Computed values

| Formula | Symmetry | System | Functional | Remark | Ionisation energy [eV] | experimental value |
|---|---|---|---|---|---|---|
| indium(III) nitride | No. 216 | (110) slab, d_slab = 7.1 Å | PBE | - | 5.26 | - |
| beta-NaFeO2-type magnesium silicon nitride | - | (100) slab, d_slab = 10.6 Å | PBEsol | - | 4.84 | - |
| Cs2CuNbSe4 | Fddd | (100) surface, 5.7 Å film | PBEsol | - | 3.90 | - |
| AlN₄Sc₃ | No. 139 | (100) slab, d_slab = 8.8 Å | r2SCAN | - | 3.71 | - |
| InGaAlP3 | Imm2 | (010) surface, 9.9 Å film | PBEsol | - | 5.33 | - |
| CdCl2-type cadmium(II) bromide | - | 2D form, number of layers: 1 | PBE+D3(BJ) | - | 7.21 | - |
| Br₂I₂InLi | No. 10 | 2D form, 2-layer-thick film | PBE+D3 | - | 6.65 | - |
| GaIn₄Sb₅ | No. 160 | (112̄0) slab, d_slab = 4.6 Å | PBE+D3(BJ) | - | 4.82 | - |
| zincblende gallium(III) antimonide | - | (110) slab, d_slab = 4.3 Å | HSE06 | - | 5.22 | ionisation energy = 4.76 eV (single crystal, (110) face, photoelectric threshold) |
| N₂OSiTi | No. 9 | (010) slab, d_slab = 5.8 Å | r2SCAN | - | 5.40 | - |
| SSe₃W₂ | No. 12 | 2D form, number of layers: 1 | LDA | doubtful | 5.32 | - |
| Ge₃MgO₆Sn₂ | - | 2D form | PBE | doubtful | 5.31 | - |
| GeSe | - | sheet | PBE | - | 4.57 | - |
| GeSSnTe | No. 8 | (010) slab, d_slab = 4.2 Å | BLYP | - | 4.62 | - |
| AsGaInP | No. 160 | (112̄0) slab, d_slab = 8.3 Å | r2SCAN+D3(BJ) | - | 5.35 | - |
| BiSbTe₃ | No. 10 | 2D form, number of layers: 1 | PBE+D3 | - | 5.10 | - |